DFT results

compound & space group & case & method & remark & result \\
\hline
V2MoPd & P4/mmm & (110) surface, 10.8 Å film & HSE12s+SOC & - & electronic DOS in a window of about ±0.2 eV centered on the Fermi energy 0.623 states/eV per atom \\
manganese aluminum & Pm-3m & Ti_Mn center, on 1 of 16 sublattice sites & DFT (PBEsol) & doubtful & net spin magnetisation per cell 25.9 Bohr magnetons \\
InCuSTe & Cc & - & r2SCAN+rVV10 & - & E_f -0.49 eV/atom \\
SnSi6 & C2/m & neutral Li_i center, 42-atom host supercell & mBJ & - & calculated widest gap in the density of states around EF 0.607 eV; calculated energy gap between occupied and unoccupied states 0.000 eV \\
AgTaS2 & P63/mmc & neutral Va_Ta center, 32-atom simulation cell, with respect to the elemental phases & hybrid DFT (HSE06) & doubtful: it includes the strain energy of another functional's geometry & formation enthalpy 5.10 eV \\
Al3As2Sb & Pmn21 & Si_Al center (next to 4 As), on 1 of 12 sublattice sites & DFT (PBEsol) & doubtful & ΔE_sub 1.64 eV \\
AlCsTe2 & C2 & I_Te center (4-fold site), on 1 of 16 sublattice sites & hybrid DFT (HSE06) & doubtful & calculated widest gap in the density of states around EF 1.354 eV \\
Ag2GeS2Te & Cmc21 & - & WC & doubtful: it includes the strain energy of another functional's geometry & E_f -0.13 eV/atom \\
InZn3Pd4La2 & P-4m2 & - & DFT (r2SCAN) & - & length of lattice vector a 4.370 Å; length of lattice vector c 10.57 Å \\
Mg2BaGe2 & I4/mmm & (1 0 0) slab, 6.9-Å-thick slab & DFT (r2SCAN) & - & work function 3.54 eV \\
NiTaP & Pnma & - & r2SCAN+rVV10 & - & atomic volume 12.6 Å3/atom \\
Ga5InAs3Sb3 & P1 & Zn_Ga center (site 4 of 5), on 1 of 20 sublattice sites & SOGGA & doubtful & ΔE_sub 0.42 eV \\